First-principles data

Crystal; System; Functional; Remark; Result
Cu substituting for Co at the Σ3 (112)[1-10] symmetric tilt grain boundary in fluorite CoSi2; substituting on the most open Co site, one solute atom per 1.04 nm²; r²SCAN; not checked against measurements; ΔE_seg from a substitutional site in bulk CoSi2 (negative = attractive) 0.00 eV
B substitution for Si at the Si-terminated CoSi2(111) ∥ bcc Ta(110) CSL interface; one solute atom per 1.22 nm², matched at 5:8 surface cells, rotated by 24.7°, Ta strained by 0.5% and -1.5%; PBEsol; "not checked against measurements; an idealized interface, with no sites tried inside the Ta"; segregation energy at the most stable site, relative to a substitutional site in bulk CoSi2 (negative = favorable segregation) -1.34 eV